Simulation summary

r2SCAN+rVV10 gives the 121Sb Mössbauer spectrum of La6SiSb2Te3 (space group C2/m) a chemical isomer shift of antimony with respect to InSb of 1.17 mm/s, an e²qQ for Sb of -0.77 mm/s, a principal component of the electric field gradient at the antimony site of 1.76 ×10²¹ V/m² and an asymmetry parameter of the electric field gradient at Sb of 0.17.
r2SCAN+rVV10 predicts that the 121Sb Mössbauer spectrum of SbH (antimony monohydride) (space group C2/m) has a chemical isomer shift of antimony with respect to InSb of -2.37 mm/s, an e²qQ for Sb of 6.00 mm/s, a principal component of the electric field gradient at the antimony site of -13.7 ×10²¹ V/m² and an asymmetry parameter of the electric field gradient at Sb of 0.02.